With GGA-PBEsol, we obtain for the (0001) surface plane of Au2Ag [P-3m1, #164] (21.1 Å thin film) a work function Φ of 5.10 eV.